Simulation summary

Q: What does GGA-PBEsol give for NaLaZr₂O₆ (I4̄2m)?
A: The cell volume per atom is 13.5 Å3/atom.